B2 RuAl in Pm-3m (+2% uniaxial strain along [111]) was studied in PET-OMAD-S (machine-learned potential), where its energy relative to the unstrained cell equals 4.790 meV/atom and its uniaxial stress, positive in tension equals 5.649 GPa.
Within PET-OMat-S (machine-learned potential), ReSb4 in P-1 (-0.5% isotropic strain within the (100) plane) is found to have an energy relative to the unstrained cell of 0.647 meV/atom and a mean in-plane stress, positive in tension of -0.744 GPa.
Within PET-OMAD-S (machine-learned potential), Ga2AlPAs2 in Cm (-2% biaxial strain in the (001) plane) is found to have an energy relative to the unstrained cell of 6.994 meV/atom and a mean in-plane stress, positive in tension of -2.596 GPa.
Within SevenNet-l3i5 (machine-learned potential), ZrMnAuIn in P4mm (+3% biaxial strain in the (110) plane, other dimensions held) (remark: doubtful: it relaxed to a cell whose proportions differ from the given one's by over 8%) is found to have an energy relative to the unstrained cell of 26.02 meV/atom and a mean in-plane stress, positive in tension of 6.564 GPa.